Computed values

## a 3-atom Rh cluster on TiN(111), with a full layer of F in the places of the next N, lowest form found, including any reaction with the surface
DFT (PBEsol) results
remark: the same calculation in r2SCAN+rVV10 missed its lab check; it reacts with the surface, and a lower structure may well be missing; an idealized termination
per-atom dissociation energy of the supported cluster into isolated adatoms: 1.24 eV
ΔE per atom relative to bulk metal: 2.40 eV
energy released per atom on forming the adsorbed cluster from free gas-phase atoms (positive if exothermic): 4.28 eV

## a 6-atom Pt cluster on Mo(110), lowest form found, unreacted with the surface
RPBE results
remark: the same calculation in r2SCAN+rVV10 missed its lab check
per-atom dissociation energy of the supported cluster into isolated adatoms: 0.09 eV
binding energy of one atom to the rest of the adsorbed cluster, relative to an isolated adatom (positive if bound): 0.15 eV
ΔE per atom relative to bulk metal: -0.96 eV
energy released per atom on forming the adsorbed cluster from free gas-phase atoms (positive if exothermic): 5.78 eV
E_frag (4 + 2 atoms, fragments adsorbed): 0.37 eV
E_frag (3 + 3 atoms, fragments adsorbed): 0.40 eV

## Cu_5 cluster adsorbed on bare tetragonal W2N(001) adopting the β-Mo2N structure, most stable structure located, not reacted with the substrate
r2SCAN+rVV10 results
remark: this method missed its lab check; a much lower form may have been missed; the program warned about an electronic state; the slab's magnetism may be an artefact; a cluster changed between flat and heaped in this method; the surface is metastable, as it has a lower form
per-atom dissociation energy of the supported cluster into isolated adatoms: 0.11 eV
binding energy of one atom to the rest of the adsorbed cluster, relative to an isolated adatom (positive if bound): 0.37 eV
ΔE per atom relative to bulk metal: 0.12 eV
energy released per atom on forming the adsorbed cluster from free gas-phase atoms (positive if exothermic): 4.01 eV
E_frag (3 + 2 atoms, fragments adsorbed): 1.17 eV

## niobium cluster containing 3 atoms, supported on ruthenium(0001), most stable structure located, not reacted with the substrate
DFT (PBEsol) results
remark: the same calculation in r2SCAN+rVV10 missed its lab check
per-atom dissociation energy of the supported cluster into isolated adatoms: -0.08 eV
binding energy of one atom to the rest of the adsorbed cluster, relative to an isolated adatom (positive if bound): -0.06 eV
ΔE per atom relative to bulk metal: 0.13 eV

## a 5-atom Pd cluster on bare WC(0001), ending in W, lowest form found, unreacted with the surface
RPBE results
remark: the same calculation in r2SCAN+rVV10 missed its lab check; a larger cell may hold a lower, longer shape
per-atom dissociation energy of the supported cluster into isolated adatoms: 0.03 eV
binding energy of one atom to the rest of the adsorbed cluster, relative to an isolated adatom (positive if bound): 0.06 eV
energy released per atom on forming the adsorbed cluster from free gas-phase atoms (positive if exothermic): 3.82 eV
E_frag (3 + 2 atoms, fragments adsorbed): 0.11 eV

## a 2-atom Co cluster on Si(111), with one H on each top Si atom, lowest form found, including any reaction with the surface
DFT (PBEsol) results
remark: the same calculation in r2SCAN+rVV10 missed its lab check; an atom lies within the surface; includes the cost of raising sunken adatoms to the surface; it reacts with the surface, and a lower structure may well be missing
per-atom dissociation energy of the supported cluster into isolated adatoms: 0.00 eV

## Al_4 cluster on a 1T-PtSe2 monolayer, most stable structure located, not reacted with the substrate
rev-vdW-DF2 results
remark: the same calculation in r2SCAN+rVV10 missed its lab check; rests on an intact structure that is metastable against reacting with the surface
per-atom dissociation energy of the supported cluster into isolated adatoms: 0.30 eV
binding energy of one atom to the rest of the adsorbed cluster, relative to an isolated adatom (positive if bound): 0.66 eV
ΔE per atom relative to bulk metal: 1.01 eV
energy released per atom on forming the adsorbed cluster from free gas-phase atoms (positive if exothermic): 2.34 eV
E_frag (2 + 2 atoms, fragments adsorbed): 1.06 eV

## antimony cluster containing 3 atoms, supported on tantalum(110), most stable structure located, not reacted with the substrate
DFT (PBEsol) results
remark: the same calculation in r2SCAN+rVV10 missed its lab check
per-atom dissociation energy of the supported cluster into isolated adatoms: 0.03 eV
binding energy of one atom to the rest of the adsorbed cluster, relative to an isolated adatom (positive if bound): 0.06 eV
energy released per atom on forming the adsorbed cluster from free gas-phase atoms (positive if exothermic): 4.84 eV

## Mo_4 cluster on monolayer MoS2, most stable structure located, not reacted with the substrate
DFT (PBEsol) results
remark: the same calculation in r2SCAN+rVV10 missed its lab check; rests on an intact structure that is metastable against reacting with the surface
per-atom dissociation energy of the supported cluster into isolated adatoms: 2.22 eV
binding energy of one atom to the rest of the adsorbed cluster, relative to an isolated adatom (positive if bound): 3.61 eV
ΔE per atom relative to bulk metal: 2.92 eV
energy released per atom on forming the adsorbed cluster from free gas-phase atoms (positive if exothermic): 4.20 eV
E_frag (2 + 2 atoms, fragments adsorbed): 4.32 eV

## a 5-atom W cluster on bare CoSi2(111), ending in a Si-Co-Si trilayer, lowest form found, unreacted with the surface
RPBE results
remark: the same calculation in r2SCAN+rVV10 missed its lab check; rests on an intact structure that is metastable against reacting with the surface
per-atom dissociation energy of the supported cluster into isolated adatoms: -0.57 eV
binding energy of one atom to the rest of the adsorbed cluster, relative to an isolated adatom (positive if bound): -0.86 eV
ΔE per atom relative to bulk metal: 1.36 eV
energy released per atom on forming the adsorbed cluster from free gas-phase atoms (positive if exothermic): 6.30 eV

## cluster of 4 Rh atoms on pristine, unpassivated wurtzite ZnO(10-10), most stable structure located, not reacted with the substrate
rev-vdW-DF2 results
remark: the same calculation in r2SCAN+rVV10 missed its lab check; its magnetic state differs between methods
per-atom dissociation energy of the supported cluster into isolated adatoms: 1.38 eV
binding energy of one atom to the rest of the adsorbed cluster, relative to an isolated adatom (positive if bound): 1.87 eV
ΔE per atom relative to bulk metal: 2.19 eV
energy released per atom on forming the adsorbed cluster from free gas-phase atoms (positive if exothermic): 3.93 eV

## Rh3 adsorbed on the fluorinated α-Al2O3(0001) surface with 15.3 bridging F atoms per nm², most stable structure located, not reacted with the substrate
rev-vdW-DF2 results
remark: the same calculation in r2SCAN+rVV10 missed its lab check
per-atom dissociation energy of the supported cluster into isolated adatoms: 2.31 eV
binding energy of one atom to the rest of the adsorbed cluster, relative to an isolated adatom (positive if bound): 3.51 eV
ΔE per atom relative to bulk metal: 3.68 eV
energy released per atom on forming the adsorbed cluster from free gas-phase atoms (positive if exothermic): 2.43 eV

## 6-atom Cu cluster on the Cu(100) surface, most stable structure located, not reacted with the substrate
DFT (PBEsol) results
remark: the same calculation in r2SCAN+rVV10 missed its lab check; a larger cell may hold a lower, longer shape
per-atom dissociation energy of the supported cluster into isolated adatoms: 0.39 eV
binding energy of one atom to the rest of the adsorbed cluster, relative to an isolated adatom (positive if bound): 0.60 eV
ΔE per atom relative to bulk metal: 0.32 eV
energy released per atom on forming the adsorbed cluster from free gas-phase atoms (positive if exothermic): 3.75 eV
E_frag (4 + 2 atoms, fragments adsorbed): 0.60 eV
E_frag (3 + 3 atoms, fragments adsorbed): 0.72 eV

## a 6-atom Pt cluster on graphene, lowest form found, unreacted with the surface
DFT (PBEsol) results
remark: the same calculation in r2SCAN+rVV10 missed its lab check; a cluster changed between flat and heaped in this method; the flat form isn't level
per-atom dissociation energy of the supported cluster into isolated adatoms: 1.95 eV
binding energy of one atom to the rest of the adsorbed cluster, relative to an isolated adatom (positive if bound): 2.98 eV
ΔE per atom relative to bulk metal: 2.35 eV
E_frag (4 + 2 atoms, fragments adsorbed): 4.26 eV
E_frag (3 + 3 atoms, fragments adsorbed): 3.60 eV

## Ta_6 adsorbed on pristine β-Mo2N(001), most stable structure located, not reacted with the substrate
DFT (PBEsol) results
remark: the same calculation in r2SCAN+rVV10 missed its lab check; a larger cell may hold a lower, longer shape; rests on an intact structure that is metastable against reacting with the surface
per-atom dissociation energy of the supported cluster into isolated adatoms: 0.80 eV
binding energy of one atom to the rest of the adsorbed cluster, relative to an isolated adatom (positive if bound): 1.19 eV
ΔE per atom relative to bulk metal: 1.06 eV
energy released per atom on forming the adsorbed cluster from free gas-phase atoms (positive if exothermic): 7.87 eV
E_frag (4 + 2 atoms, fragments adsorbed): 1.65 eV
E_frag (3 + 3 atoms, fragments adsorbed): 2.41 eV

## a 3-atom Cu cluster on bare θ-TaN(0001), ending in Ta, lowest form found, unreacted with the surface
r2SCAN+rVV10 results
remark: this method missed its lab check; the program warned about an electronic state; the slab's magnetism may be an artefact
per-atom dissociation energy of the supported cluster into isolated adatoms: 0.12 eV
binding energy of one atom to the rest of the adsorbed cluster, relative to an isolated adatom (positive if bound): 0.26 eV
ΔE per atom relative to bulk metal: -0.15 eV
energy released per atom on forming the adsorbed cluster from free gas-phase atoms (positive if exothermic): 4.29 eV